Computed values

Crystal	Symmetry	Method	Mean density of states in a window of roughly ±0.2 eV centred on EF [states/eV per atom]
Pd3Zn2Al	Cmmm, no. 65	hybrid DFT (HSE06)	0.291
AuAgIn3Sn	Pmm2, no. 25	HISS	0.271